Simulation summary

With HSEsol, we obtain for the AlNi2Mg (110) surface [P4/mmm, No. 123] (4.1 Å thick film) (remark: doubtful: it includes the strain energy of another functional's geometry) a surface energy of 1.68 J/m².
With PET-OMat-S (machine-learned potential), we obtain for the Au4Pd2Sr (100) surface [I4/mmm, No. 139] (3.5 Å thick film) a surface energy of 1.04 J/m².
With SevenNet-l3i5 (machine-learned potential), we obtain for the Cd2OS (110) surface [I-42d, No. 122] (5.8 Å thick film) a surface energy of 0.48 J/m².
Calculations on the Ni3Co2 (001) surface [I4/mmm, No. 139] (17.5 Å thick film) with EAM (force field) yield a surface energy of 2.44 J/m².
Calculations on the CuLaCaTe3 (010) surface [P2_1/m, No. 11] (8.6 Å thick film) with r2SCAN yield a surface energy of 0.56 J/m².
Calculations on the (010) surface of Pb4SSeTe2 [Cm] (8.8 Å film) with PET-OMAD-S (machine-learned potential) yield a surface energy of 0.31 J/m².
With HSE06, we obtain for the Pt5Cr (010) surface [Cmmm, No. 65] (17.5 Å thick film) (remark: doubtful: it includes the strain energy of another functional's geometry) a surface energy of 1.83 J/m².
With r2SCAN, we obtain for the Rh2CaGe2 (100) surface [I4/mmm, No. 139] (6.2 Å thick film) a surface energy of 1.55 J/m².
Calculations on the (110) surface of Fr4HfTe4 [I-42m] (5.5 Å film) with PBEsol yield a surface energy of 0.18 J/m².
With PBEsol, we obtain for the (110) surface of Pt2Ni3Al5 [P4/mmm] (6.3 Å film) a surface energy of 1.53 J/m².
With HISS, we obtain for the Cu2PdPt8 (100) surface [C2/m, No. 12] (13.4 Å thick film) (remark: doubtful: it includes the strain energy of another functional's geometry) a surface energy of 2.00 J/m².
Calculations on the CuNi8Co4 (100) surface [C2/m, No. 12] (11.6 Å thick film) with r2SCAN yield a surface energy of 2.65 J/m².
Calculations on a (100) slab of yttrium indate (YInO3) [Pnma, No. 62] (11.6 Å thick film) with HSE06 yield a surface energy of 1.27 J/m².
With PBEsol, we obtain for the SnInSb (11-20) surface [R3m, No. 160] (8.5 Å thick film) a surface energy of 0.44 J/m².
Calculations on the (10-11) surface of La2AuAl6Ge4 [R-3m] (7.3 Å film) with GAM (remark: doubtful: it includes the strain energy of another functional's geometry) yield a surface energy of 0.70 J/m².
With BLYP, we obtain for the PdRhFe (110) surface [P4/nmm, No. 129] (5.7 Å thick film) (remark: doubtful: it includes the strain energy of another functional's geometry) a surface energy of 1.38 J/m².
Calculations on the CsO4Br (001) surface [I4_1/amd, No. 141] (7.4 Å thick film) with r2SCAN yield a surface energy of 0.11 J/m².
With HSE06, we obtain for the RhFe4Zr5 (101) surface [P4/mmm, No. 123] (12.4 Å thick film) (remark: doubtful: it includes the strain energy of another functional's geometry) a surface energy of 1.77 J/m².
Calculations on the AlRu2Ce2 (010) surface [Cmce, No. 64] (9.9 Å thick film) with PBEsol yield a surface energy of 1.45 J/m².
With HSE06, we obtain for the BiNiSe (001) surface [P2_13, No. 198] (9.2 Å thick film) (remark: doubtful: it includes the strain energy of another functional's geometry) a surface energy of 0.44 J/m².
Calculations on the Ru5NbSi4 (110) surface [P4/mmm, No. 123] (4.1 Å thick film) with PET-OMAD-S (machine-learned potential) yield a surface energy of 2.12 J/m².
With PBEsol+SOC, we obtain for the (110) surface of GdP [Fm-3m] (10.0 Å film) a surface energy of 1.57 J/m².
Calculations on the Fe7V6 (10-11) surface [R-3m, No. 166] (7.8 Å thick film) with PBEsol (remark: doubtful) yield a surface energy of 3.24 J/m².
With PET-MAD-S 1.6 (machine-learned potential), we obtain for the zinc-blende boron monophosphide (110) surface (14.4 Å thick film) a surface energy of 2.13 J/m².
Calculations on the Ag4PdCa5 (110) surface [P4/mmm, No. 123] (10.2 Å thick film) with PBEsol yield a surface energy of 0.67 J/m².
With optPBE-vdW, we obtain for the AlZn3Zr4 (110) surface [P4/mmm, No. 123] (6.5 Å thick film) (remark: doubtful: it includes the strain energy of another functional's geometry) a surface energy of 1.63 J/m².
Calculations on the (100) surface of Ga3Al2P5 [C2] (8.6 Å film) with r²SCAN+D3(BJ) (remark: doubtful: it includes the strain energy of another functional's geometry) yield a surface energy of 1.61 J/m².
Calculations on the (110) surface of RhPd8 [I4/mmm] (5.8 Å film) with vdW-DF2 (remark: doubtful: it includes the strain energy of another functional's geometry) yield a surface energy of 1.05 J/m².
With PBEsol, we obtain for the (101) surface of CaTi2Ir3 [P4/mmm] (8.7 Å film) a surface energy of 2.32 J/m².
Calculations on the Al7Ag3 (110) surface [C2/m, No. 12] (5.8 Å thick film) with PBEsol yield a surface energy of 0.91 J/m².
With PET-OMat-S (machine-learned potential), we obtain for the (010) surface of La2CoPtO6 [P21/c] (8.7 Å film) a surface energy of 1.10 J/m².
With r2SCAN, we obtain for the (0001) surface of CrPt3 [P63/mmc] (6.7 Å film) a surface energy of 1.72 J/m².